Calculated properties

- reaction Sc(MeCp)3(g) + SiHCl3(g) → ScSi(s) + 3 cyclo[C(CH2)CHCHCHCH](g) + 1/2 H2(g) + 3 HCl(g): rev-vdW-DF2 (remark: this method missed its lab check, putting depositions too far uphill) ΔE_rxn (electronic) 7.80 eV, Gibbs free energy of reaction at 200 °C and 1 bar partial pressure of each gas 4.20 eV, Gibbs free energy of reaction at 300 °C and 1 bar partial pressure of each gas 3.55 eV, Gibbs free energy of reaction at 400 °C and 1 bar partial pressure of each gas 2.91 eV
- TS2 (Si–N hydrolysis assisted by NH3, Si nitride model cluster Si(NHSiH3)F2-NHSiH3, aqueous phase), 3 further explicit waters, etchant at 1 mol/L, associative path; at this point: H transfer: B3LYP-D4/C-PCM Si-N bond distance (bond to the leaving group) 1.813 Å, imaginary frequency (absolute value) 975 cm^-1
- p(2×2) asymmetric-dimer reconstruction of clean Ge(100), C atom (bonded to H and 2 C; one of 4 alike) of intact adsorbed benzene, areal coverage of 0.78 per square nanometer: HSE06 ΔSCF on r2SCAN+rVV10 geometries E_B(C 1s) (adsorbate-free surface E_vac = 0, calibrated to one experimental line) 288.79 eV
- amorphous Ta4N5 with one added Be atom, atom relaxed after insertion at the largest voids, unweighted mean over sites: r2SCAN meta-GGA (remark: this method missed its lab check; a learned potential made the glass; single hops understate the barrier to diffusion) lowest hopping barrier (single jump) 1.06 eV
- hydroxylated α-Al2O3(0001), with 15.3 bridging OH per nm², band of the wag of CH2 bonded to two C (one mode per cell) at the reacting site after the step O-H* + Si(nPr)Cl3 → O-Si(nPr)Cl2* + HCl, 1.4 nm² cell: r2SCAN+rVV10 (remark: not checked against measurements; the product may have lower forms) IR band intensity per simulation cell (electric field along the surface normal) 0.2 km/mol
- N2O* → NO* + N* on Ir(111) precovered with 2.9 PF3/nm², 1.03 nm² of surface per periodic cell: RPBE//rev-vdW-DF2 (remark: the barrier may be too high, as the path starts above the reactants' lowest state; the saddle has no imaginary mode on a rigid slab; an earlier saddle may be higher; the reactant is unbound in this method, so this means little) activation energy (E_a) relative to the adsorbed reactant state 0.53 eV
- reaction in which HF2⁻ cleaves the Mo–N bond of MoO2(OH)-NHMoO2OH, a model fragment of an oxidised molybdenum nitride surface, in an aqueous medium, with 3 more explicit water molecules and 1 mol dm⁻³ etchant, entering group attaches to the metal first, not the most favourable route found: PBE0-D3(BJ)/SMD//B3LYP-D4 (remark: this method missed its lab check; the metal has fewer neighbors than in many solids, so may react far more easily than its film; the metal may hold too few waters; ωB97M-V's barriers on metals are below measured ones; forms with a further bridge, which can be much lower, were left out) activation free energy at 25 °C (largest rise from the reactants or any earlier minimum) 25.7 kJ mol⁻¹
- InGaZnO4 (R3m) with S on 1.56% of the O sites (7.7×10²⁰ cm⁻³), crystal with Ga and Zn in separate layers, periodic array of neutral dopants, site beside 1 Ga and 3 Zn, at the undoped r2SCAN lattice, site symmetry 3m, no spin-orbit coupling: r2SCAN meta-GGA (remark: not checked against measurements; another form is close in energy, and other methods may prefer it) cell volume times rms matrix element of the dopant potential between conduction states separated by 0.60 Å⁻¹ and lying 1.09 eV from the band edge 17 eV Å³
- amorphous La2O3 with one added Sn atom, E_F = E_g/2 above the VBM: r2SCAN+rVV10 on r2SCAN geometries (remark: not checked against measurements; a learned potential made the glass) ground-state charge state 2 e
- 2H-MoS2 (P63/mmc, hexagonal), complex formed by nitrogen on the sulfur site and tungsten on the molybdenum site, 2H polytype, at the measured lattice, charge -1, atom: Mo with 1 N at 2.03 Å and 5 S at 2.41 to 2.42 Å, 2.0 Å from the defect: PBEsol ΔSCF on r2SCAN geometries (remark: such values missed their lab check, which had only other elements) binding-energy shift of the Mo 3d photoemission peak from its position in the defect-free material -0.38 eV
- reaction in which aqueous F⁻ cleaves the Si-H bond of SiH2(OH)-H, associative pathway, 3 additional explicit waters, etchant concentration 1 mol/L: DLPNO-CCSD(T)/CBS//B3LYP-D4 plus ωB97M-V/SMD solvation (remark: this method missed its lab check) activation free energy at 25 °C (largest rise from the reactants or any earlier minimum) 94.4 kJ mol⁻¹, log10 of the Eyring rate constant per bond (s⁻¹) at 25 °C and 1 M etchant -3.7
- polar orthorhombic (Pca21) Hf0.5Zr0.5O2 with Sr on 6.25% of the cation sites and Nb on 12.5% of the cation sites, stress-free, one quasi-random Hf13Zr13Nb4Sr2O64 cell, uniform polarization reversal with the polar and spacer layers swapping roles: r2SCAN+rVV10 (remark: this method missed its lab check; another path to the same state is lower; real films switch at far lower fields) intrinsic coercive field from max. dE/dP along the path, forward switching 9.4 MV/cm, intrinsic coercive field from the maximum slope of the switching path, backward 9.0 MV/cm
- hydroxylated monoclinic ZrO2(-111), with 4.5 bridging OH per nm², reaction O-AlMe(OiPr)* + H2O → O-Al(OH)(OiPr)* + CH4 (co-reactant's ligand exchange; following O-H* + AlMe2(OiPr) → O-AlMe(OiPr)* + CH4; the grafted Al is bonded to two O of the surface), 1.33 nm² cell: rev-vdW-DF2//r2SCAN+rVV10 (remark: r2SCAN+rVV10 missed its lab check on barriers; a higher saddle may lie on the way; the barrier may be largely the molecule's release from another site) activation energy from the adsorbed state 1.29 eV, transition state energy E_TS referenced to the non-interacting reactants 0.16 eV, reverse activation barrier E_a,r with respect to the adsorbed products 1.78 eV
- an extra Au atom in amorphous Al2O3, charge +1, Fermi level at mid-gap, mean over cells' lowest sites: r2SCAN+rVV10 on r2SCAN geometries (remark: not checked against measurements; a learned potential made the glass) solution energy with bulk gold as the reference state 2.46 eV, solution energy relative to an isolated Au atom -1.36 eV
- amorphous In-Ga-Zn oxide (In:Ga:Zn = 3:2:1), O atom (bonded to 2 In and 1 Ga; 2.87 Å from the defect) at an O vacancy with one H 2.8 Å away (charge -1; as H on metal; the missing O was bonded to 4 In; the metals nearest to the vacant site are In at 1.7 Å, In at 2.0 Å, In at 2.2 Å, In at 2.4 Å and Ga at 3.4 Å): HSE06 on r2SCAN geometries (remark: such values missed their lab check; a learned potential made the glass; it may ionize in a larger cell; metals trap two of the electrons, and in HSE06 such forms are almost never as stable as charge +1) ¹⁷O QCC (C_Q) 6.02 MHz
- a-Zr2Al2O7, one N2 molecule, at one cell's bottleneck, in a ring of 3 Al, 2 Zr and 5 O atoms, centred 1.27 Å from the nearest atom of the undisturbed glass, closest contact N to O 2.07 Å: transition-state theory on r2SCAN+rVV10 (remark: not checked against measurements; a learned potential made the glass; bonds of the glass change; for the intact gas, which may also react with the glass; the gas is partly an ion, which semilocal DFT favours; one of the path's saddles is unconfirmed, so the barrier may be too low; a lower path may be missing; uncertain by an order of magnitude or more; a real film may be far more permeable) decadic logarithm of the gas permeability coefficient in mol·m⁻¹·s⁻¹·Pa⁻¹ for that cell at infinite dilution and 25 °C -100.9, decadic logarithm of the gas permeability coefficient in mol·m⁻¹·s⁻¹·Pa⁻¹ for that cell at infinite dilution and 200 °C -69.5, decadic logarithm of the gas permeability coefficient in mol·m⁻¹·s⁻¹·Pa⁻¹ for that cell at infinite dilution and 400 °C -53.5